Simulation summary

Formula; Space group; System; Functional; Remark; Result
cubic yttrium oxide; Ia-3, #206; Ge replacing Y (Ge_Y), Y sublattice position coordinated by 6 O atoms, mean separation 2.28 Å, total spin magnetization 0 μB (charge state +1), 1 μB (charge state 0); HISS; "one charge is never the lowest (negative U); such values missed their lab check"; relaxation energy (charge +1, from the geometry of charge 0) 2.80 eV
reaction Si2H6* → SiH3SiH2* + H* on Si-terminated IrSi(011) (axes b < a < c) precovered with 4.4 PF3 per nm²; -; lateral cell area: 1.57 nm²; optB88-vdW//rev-vdW-DF2; "not checked against measurements; the surface itself rearranges; a bond is so stretched that an adsorbate may be little more than its pieces"; reaction energy (each species adsorbed separately) -0.29 eV
amorphous In-Ga-Zn-O (In:Ga:Zn = 5:1:6); -; In atom (bonded to 6 O at 2.08 to 2.37 Å), pristine structure from quench run 7; HSE06 on r2SCAN geometries; "such values missed their lab check, which had only other elements; a learned potential made the glass"; quadrupole coupling C_Q of ¹¹⁵In 264 MHz
gaseous MoO2(acac)2; -; name: bis(acetylacetonato)dioxomolybdenum; G0W0@ωB97X-D3(BJ)//ωB97X-D3(BJ); not checked against measurements; "binding energy of occupied level 1 (counted from the highest, with levels of like energy grouped) 9.0 eV; binding energy of occupied level 2 (counted from the highest, with levels of like energy grouped) 10.0 eV; binding energy of occupied level 3 (counted from the highest, with levels of like energy grouped) 10.3 eV; binding energy of occupied level 4 (counted from the highest, with levels of like energy grouped) 11.0 eV; binding energy of occupied level 5 (counted from the highest, with levels of like energy grouped) 11.3 eV; binding energy of occupied level 6 (counted from the highest, with levels of like energy grouped) 11.8 eV"
SiO2 on (001)-oriented Si; -; "O atom (bonded to 2 Si at 1.63 Å with an angle of 144°; 3.1 Å from the defect's centre; 1.0 Å into the Si from the interface) at a Si dangling bond (backed by three Si, a model of the Pb1 centre) with B in place of the Si (charge -1; spin moment 1 μB; 1.0 Å into the Si from the interface) in a stack"; PBEsol ΔSCF on HSE06 geometries; "atoms' shifts narrowly missed their lab check; one small model of the interface; the mean of any spin-split line"; core-level O 1s binding-energy shift (relative to the same atom without the defect) -0.71 eV
a free-standing (001) film of 2 cation layers cut from tetragonal (P42/nmc) HfO2; -; indexed on a 3.6 × 3.6 × 5.2 Å cell, with 2 H2O taken up on each face per 25 Å² cell; r2SCAN on r2SCAN+rVV10 geometries; "not checked against measurements; it may have no barrier to the lower form; sensitive to the arrangement of H; only metastable"; magnitude of the difference between its faces' vacuum levels 0.49 eV
clean diamond(001)-2×1; -; neutral Sn atom on C's site, 1.01 nm² cell; RPBE//r2SCAN+rVV10; "r2SCAN+rVV10 missed its lab check; includes a rearrangement of the surface; its electronic state is in doubt"; "segregation energy from the ninth atomic layer to the third atomic layer (between the dimer rows) (negative if favourable) -4.18 eV; segregation energy from the ninth atomic layer to the third atomic layer (under a dimer row) (negative if favourable) -3.11 eV; segregation energy from the ninth atomic layer to the fourth atomic layer (between the dimer rows) (negative if favourable) -3.08 eV; segregation energy from the ninth atomic layer to the fourth atomic layer (under a dimer row) (negative if favourable) 1.95 eV; segregation energy from the ninth atomic layer to the sixth atomic layer (negative if favourable) -0.20 eV"
hexagonal La2O3; P-3m1; Si on La's site next to Sr on La's site, charge +1, spin 1/2, about C1 symmetry, nucleus: La with 7 O at 2.34 to 2.77 Å, 2.77 Å from the atom with the most spin; hybrid DFT (HSE06); a lower, rearranged state exists; "net spin on the atom (in its Voronoi cell) -0.005 electrons; net p spin on the atom (in its PAW sphere) -0.001 electrons; net d spin on the atom (in its PAW sphere) -0.002 electrons"
amorphous Al2O3 film with Mo(110) top and bottom electrodes and 6.2 × 10¹⁴ cm⁻² of extra oxygen; -; "added Y atom (bonded to 5 O at 2.12 to 2.39 Å and 1 Mo at 3.46 Å; 2.4 Å into the amorphous Al2O3 from the electrode's outer plane) at Y on Al's site (2.4 Å into the amorphous Al2O3 from the electrode's outer plane) in a stack"; r2SCAN ΔSCF; "atoms' shifts narrowly missed their lab check; one small model of the interface; the stack has a lower, rebuilt form; the oxide's binding energies are probably too high"; difference of the Y 3d binding energy from that of gaseous YF3 (the solid's counted from the Fermi level, and the gas's from the vacuum level) -9.16 eV
GaN; F-43m; in tension along [100], other stresses relaxed; DFT (r2SCAN); -; "transverse strain (along [010], at 15% tensile strain) -4.0 %; transverse strain (along [010], at 17.5% tensile strain) -4.4 %; transverse strain (along [010], at 20% tensile strain) -4.7 %; transverse strain (along [010], at 22.5% tensile strain) -5.0 %; transverse strain (along [010], at 25% tensile strain) -5.1 %; transverse strain (along [010], at 27.5% tensile strain) -5.3 %"
Si vacancy with added 2 H near the interface of SiO2 on the polar faces of 4H-SiC; -; 0.7 Å into the 4H-SiC from its (0001) silicon-face interface with SiO2 (interface 1); hybrid DFT (HSE06); "one site in one model; a broken-symmetry spin state; this method missed its lab check"; transition level above valence band of 4H-SiC (0/-1) 1.27 eV
wurtzite aluminum nitride; P6_3mc, #186; Mg–Ti defect pair (Mg_Al–Ti_Al), charge -1, spin 1/2, about Cs symmetry, nucleus: Ti with 4 N at 1.90 to 2.09 Å, part of the defect and with the most spin; DD-PBE0 on HSE06 geometries; "transition-metal guests' couplings missed their lab check; the orbital term is left out, and may be large"; axial ⁴⁷Ti hyperfine coupling b (A∥ = a + 2b) 15.9 MHz
gaseous InCpMe2; -; name: (cyclopentadienyl)dimethylindium; binary-encounter-Bethe (BEB) theory on G0W0 levels//ωB97X-D3(BJ); not checked against measurements; "total electron-impact ionization cross section at 70 eV 23.9 Å²; total electron-impact ionization cross section at 100 eV 23.1 Å²; total electron-impact ionization cross section at 200 eV 18.3 Å²; total electron-impact ionization cross section at 500 eV 10.8 Å²; total electron-impact ionization cross section at 1000 eV 6.56 Å²"
monoclinic zirconia; -; Hf–H defect pair (Hf_Zr–H_i), charge -1, atom: Hf with 7 O at 2.05 to 2.24 Å, part of the defect; PBEsol ΔSCF on r2SCAN geometries; "such values missed their lab check, which had only other elements; the frozen core may make Hf's shifts 10 to 20% too large"; core-level Hf 4f binding-energy shift (relative to Hf on Zr's site at charge 0) -0.40 eV
amorphous Si-O-C network in which 9% of the atoms are C and none are H (model stoichiometry Si42C10O64); -; reaction Si-O + CH3OH → Si-OCH3 + H-O of one molecule with one Si-O bond, attack at the Si of one SiO3C1 unit, 1.67 Å bond taken as typical, leaving O shared by 2 Si with a bridging angle of 131°; PBE0-D3(BJ) on r2SCAN+rVV10 geometries; "barely checked against measurements; the glass is a bond-switching model; other bonds change too; probably about 0.2 eV too low, to judge by coupled cluster on molecules; includes the molecule's move from another atom, where it may react more easily"; activation barrier (from the molecule's lowest state beside the bond) 2.37 eV
(CH3)2NNH2* → CH3N(CH2)NH2* + H* on Ru(0001) precovered with 2.0 CH2CHCHCH2/nm²; -; lateral cell area: 1.02 nm²; optB88-vdW//rev-vdW-DF2; "the same calculation in rev-vdW-DF2 missed its lab check on clean surfaces' barriers; any barrier to entering the layer is left out"; energy of the transition state relative to the gas-phase reactant -0.60 eV